F3 Fe1 Na2 O4 S1 in P21/m; HSE; largest unsigned sphere-projected magnetic moment among iron sites 4.07 Bohr magnetons; largest unsigned sphere-projected magnetic moment among fluorine sites 0.10 Bohr magnetons
Ag1 Cl6 Mg1 V1 in P-31c; HSE; largest unsigned sphere-projected magnetic moment among vanadium sites 1.76 Bohr magnetons
Cu1 H1 O5 Sr1 V1 in P212121; HSE; largest unsigned sphere-projected magnetic moment among copper sites 0.76 Bohr magnetons
Ag1 Cs1 Fe2 I8 in P-3; HSE; largest unsigned sphere-projected magnetic moment among iron sites 3.87 Bohr magnetons; largest unsigned sphere-projected magnetic moment among iodine sites 0.13 Bohr magnetons
Bi2 Cu1 O6 Ti1 in P21/c; HSE; largest unsigned sphere-projected magnetic moment among copper sites 0.75 Bohr magnetons
Ba8FeNb6O24 in C2/m; HSE; largest unsigned sphere-projected magnetic moment among iron sites 3.52 Bohr magnetons
Fe1 O8 Pa1 V2 in Cm; HSE; largest unsigned sphere-projected magnetic moment among iron sites 3.45 Bohr magnetons; largest unsigned sphere-projected magnetic moment among vanadium sites 0.68 Bohr magnetons
Mg1 Mo1 Na2 O4 in P2/m; HSE; largest unsigned sphere-projected magnetic moment among molybdenum sites 1.04 Bohr magnetons
F5 Rb2 Zn1 in P4/mmm; HSE; largest unsigned sphere-projected magnetic moment among zinc sites 0.30 Bohr magnetons; largest unsigned sphere-projected magnetic moment among fluorine sites 0.18 Bohr magnetons
Hg1 I6 Ti2 in C2/m; HSE; largest unsigned sphere-projected magnetic moment among titanium sites 0.94 Bohr magnetons
VF3·2H2O in P21/c; HSE; largest unsigned sphere-projected magnetic moment among vanadium sites 1.51 Bohr magnetons
C32H24N2O14Rh2 in P-1; HSE; largest unsigned sphere-projected magnetic moment among oxygen sites 0.57 Bohr magnetons
BaUTaO6 in P-31c; HSE; largest unsigned sphere-projected magnetic moment among uranium sites 0.89 Bohr magnetons
F6 K1 Na2 Zn1 in P21/c; HSE; largest unsigned sphere-projected magnetic moment among zinc sites 0.33 Bohr magnetons; largest unsigned sphere-projected magnetic moment among fluorine sites 0.18 Bohr magnetons
Ag1 Mn4 O8 in I4/m; HSE; largest unsigned sphere-projected magnetic moment among manganese sites 2.92 Bohr magnetons
Cl5 Rb2 S1 U1 in I4mm; HSE; largest unsigned sphere-projected magnetic moment among uranium sites 1.08 Bohr magnetons; largest unsigned sphere-projected magnetic moment among sulfur sites 0.10 Bohr magnetons